rev-vdW-DF2 predicts that CH$_{3}$O adsorbed on (110)-oriented molybdenum after prior adsorption of 2.3 C₅H₅ groups per nm² (simulation cell of 1.75 nm² in the surface plane) (remark: this method missed its lab check on clean surfaces) has a ΔE$_{f}$ (vs. CH$_{4}$(g), H$_{2}$O(g), H$_{2}$(g)) of -0.40 eV.
RPBE//rev-vdW-DF2 gives adsorbed cyclo-C(CC)CHCHC(CH)CHCH on the (0001) surface of ruthenium (remark: the same calculation in rev-vdW-DF2 missed its lab check) a reaction energy of formation from gaseous CH$_{4}$ and gaseous H$_{2}$ of 11.96 eV.
DD-PBE0 gives the N$_{2}$ interstitial in amorphous InGaZnO$_{4}$ with a low mass density of 5.24 g cm⁻³ (void-adjacent site where it sits as molecular N$_{2}$ in charge state 0, neither N bonded to a metal, E$_{F}$ at the CBM, relative to N$_{2}$ gas) (remark: a learned potential made the glass; not checked against measurements; without dispersion; one site in one model) a formation energy of the defect in the 0 charge state of 0.06 eV.
rev-vdW-DF2 predicts that the Rh(211) surface with adsorbed Rh(cyclo[CCHCHCHCH])(CH$_{2}$CHCHCH$_{2}$) (remark: this method missed its lab check) has an E$_{form}$ (ref. Rh(s), CH$_{4}$(g), H$_{2}$(g)) of 6.63 eV.
rev-vdW-DF2 predicts that WO(OH)Cl2 adsorbed on Si-terminated tetragonal WSi2(112) (remark: this method missed its lab check; the surface itself rearranges) has a formation energy referenced to solid W and gas-phase HCl, H$_{2}$O and H$_{2}$ of -3.34 eV.
rev-vdW-DF2 gives CH$_{3}$CH(C)OH on the (0001) surface of cobalt (remark: this method missed its lab check) a ΔE$_{f}$ (vs. CH$_{4}$(g), H$_{2}$O(g), H$_{2}$(g)) of 2.62 eV.
RPBE//rev-vdW-DF2 predicts that Ti(CH$_{3}$)I$_{3}$ adsorbate on Al$_{3}$Ti(110), Al-terminated (remark: the same calculation in rev-vdW-DF2 missed its lab check) has a formation energy referenced to solid Ti and gas-phase CH$_{4}$, HI and H$_{2}$ of -3.49 eV.